{"compound": "Zr₃As₄", "space_group": "I-43d, #220", "method": "PBEsol", "B_0 [GPa]": 127}
{"compound": "Mn₃CdN", "space_group": "Pm-3m, #221", "method": "PBEsol", "remark": "not the ground state", "B_0 [GPa]": 204}
{"compound": "Al5P3Sb2", "space_group": "R3m", "method": "PET-OMat-S (machine-learned potential)", "B_0 [GPa]": 63}
{"compound": "Y₂ScInN₄", "space_group": "P4/mmm, #123", "method": "vdW-DF3-opt1", "B_0 [GPa]": 175}
{"compound": "TiPtZn", "space_group": "P4/nmm, #129", "method": "PBEsol", "B_0 [GPa]": 149}
{"compound": "MgBeGe₂P₄", "space_group": "I-4, #82", "method": "PBEsol", "B_0 [GPa]": 78}
{"compound": "Ti₃Mo₅", "space_group": "P4mm, #99", "method": "PBEsol", "B_0 [GPa]": 196}
{"compound": "ZrZn2Ge", "space_group": "P4/mmm", "method": "PET-MAD-S 1.6 (machine-learned potential)", "B_0 [GPa]": 106}